## GaAlAs2 (P-4m2) with Be on 12.5% of the Ga sites (1.4×10²¹ cm⁻³), ordered alloy, periodic array of neutral dopants, at the undoped r2SCAN lattice, no spin-orbit coupling
LAK on r2SCAN geometries results
remark: not checked against measurements
Fermi level below the valence band edge: 0.278 eV
Fermi level below the conduction band edge: 2.143 eV

## As on the Si site at the coincidence interface between B20 CoSi(001) and N-terminated TiN(111), solute coverage 1 atom per 1.15 nm², 6:15 coincidence cell, 0° rotation, TiN strained 1.5% and -2.4%
RPBE results
remark: the same calculation in r2SCAN missed its lab check; an idealized interface, with no sites tried inside the TiN; the host has moments that may be an artifact; the interface was relaxed in a higher electronic state
Rice-Wang change in the work of separation per solute atom (negative if embrittling) (solute on the CoSi fracture surface): -0.96 eV

## a-In–Ga–Zn–O with cation ratio In:Ga:Zn = 3:2:1, H atom (of a hydroxyl; nearest O at 0.978 and 2.36 Å; its O has Ga at 1.98 Å (which has 4 O), In at 2.17 Å (6 O)) at interstitial H (charge -1; as a hydroxyl; nearest metals Ga at 2.4 Å, In at 2.5 Å, In at 2.8 Å, In at 3.0 Å and In at 3.6 Å)
r²SCAN results
remark: such values missed their lab check, which had only other elements; a learned potential made the glass; it may ionize in a larger cell; metals trap two of the electrons, and in HSE06 such forms are almost never as stable as charge +1
quadrupole coupling C_Q of ²H: 0.263 MHz
field-gradient asymmetry η: 0.08

## c-Si, pair made of substitutional In and a Ni interstitial defect, N↑ − N↓ equivalent to 1 μB at q = 0 and 0 μB at q = -1, higher-lying local minimum at q = -1
HSE06 results
remark: from an extrapolated curve; such barriers missed their lab check, and real ones can be far lower
classical capture barrier from the configuration-coordinate curves (hole capture at charge -1): 1.81 eV

## a single Sb adatom at a close-packed step of Al(100)
transition-state theory on RPBE with r2SCAN+rVV10's prefactor results
remark: the same calculation in r2SCAN+rVV10 missed its lab check on barriers
rate per path of hopping on the terrace (25 °C): 88 s⁻¹
rate per path of hopping on the terrace (100 °C): 10000 s⁻¹
rate per path of hopping on the terrace (250 °C): 2.4e+06 s⁻¹
rate per path of hopping on the terrace (400 °C): 5e+07 s⁻¹

## aqueous equilibrium [Ba(C6H5O7)(H2O)5]⁻ + 2 H2O ⇌ [Ba(C6H5O7)(OH)(H2O)6]²⁻ + H⁺, ligand, in any protonation state: citrate
ωB97M-V/C-PCM//B3LYP-D4 with no outer waters and a literature proton hydration energy results
remark: the same calculation in ωB97M-V/SMD missed its lab check
pKa at 25 °C: 17.9

## monoclinic HfO2 (space group P21/c), pair made of Si incorporated on the Hf sublattice and Sr incorporated on the Hf sublattice, charge -2, atom: Si with 4 O at 1.62 to 1.71 Å, part of the defect
PBEsol ΔSCF on r2SCAN geometries results
remark: such values missed their lab check; the frozen core may make Si's shifts 10 to 20% too large
core-level Si 2p binding-energy shift (relative to Si on Hf's site at charge 0): -0.64 eV

## Hf/N-terminated HfN(100) with adsorbed Hf(NH2)F3
optB88-vdW//rev-vdW-DF2 results
remark: the same calculation in rev-vdW-DF2 missed its lab check
formation energy (against Hf(s), HF(g), NH3(g) and H2(g)): -9.37 eV

## monoclinic ZrO2 (space group P21/c), pair made of Cl incorporated on the O sublattice and Ta incorporated on the Zr sublattice, charge 0, spin 1, on the O site with 3 Zr at a mean 2.09 Å, about C1 symmetry, nucleus: Ta with 6 O at 2.10 to 2.22 Å and 1 Cl at 2.36 Å, part of the defect and with the most spin
PBEsol on HSE06 geometries results
remark: transition-metal guests' couplings missed their lab check; the orbital term is left out, and may be large; the isotropic part lacks core polarization
axial ¹⁸¹Ta hyperfine coupling b (A∥ = a + 2b): 16.5 MHz

## reaction Si2H6* → 2 SiH3* on Si-terminated IrSi(011) (axes b < a < c) precovered with 2.5 CH2CHCH2 per nm², 1.57 nm² surface supercell
RPBE//rev-vdW-DF2 results
remark: not checked against measurements; it may split as it lands
reaction energy (each species adsorbed separately): -1.90 eV

## hydroxylated (101) face of α-cristobalite SiO2 with 4.9 OH nm⁻² present as single silanols, band of the bend of OH bonded to Si (the highest in wavenumber of 3 such; one mode per cell) at the reacting site after the step O-H* + SiPh(OMe)3 → O-SiPh(OMe)2* + MeOH, 1.6 nm² supercell
r2SCAN+rVV10 results
remark: not checked against measurements; the product may have lower forms
infrared intensity (per cell, field normal to the surface): 6.9 km/mol

## α-Al2O3 (space group R-3c), pair made of Mg incorporated on the Al sublattice and a Cu interstitial defect, charge +1, spin 1/2, about C1 symmetry, nucleus: O with 3 Al at 1.86 to 2.04 Å, 1 Cu at 1.95 Å and 1 Mg at 2.08 Å, 1.95 Å from the atom with the most spin
HSE06 results
net p spin on the atom (in its PAW sphere): 0.062 electrons